First-principles data

Crystal	Symmetry	System	Method	Remark	Direct multiphonon capture cross-section at 300 K (electron capture at charge 0) [cm²]
wurtzite GaN	P63mc	Li on Ga's site next to Mg on Ga's site, net spin 1 μB at charge 0 and 2 μB at charge -1, in a metastable form at charge -1	r²SCAN + one-dimensional multiphonon theory with HSE06 coupling	the spin is unsure; such values missed their lab check badly, and real capture can be far faster	4.7e-16